{"formula": "rhombohedral LaAlO3", "sg": "R-3c", "xc": "DFT-LDA", "a [Å]": 5.302, "cell parameter along the c axis [Å]": 12.935, "observed": "a = 3.792 Å (pseudocubic, 298 K, pseudocubic cell)"}